First-principles data

gas-phase reaction Si(NH2)3(NMe2) → Si(NH2)3 + NMe2; a collision-limit estimate on r2SCAN-D4//PBE0-D3(BJ) (remark: not checked against measurements); log10 of an upper bound on the high-pressure rate constant in s⁻¹ (200 °C) -21.1; log10 of an upper bound on the high-pressure rate constant in s⁻¹ (300 °C) -13.8; log10 of an upper bound on the high-pressure rate constant in s⁻¹ (400 °C) -8.8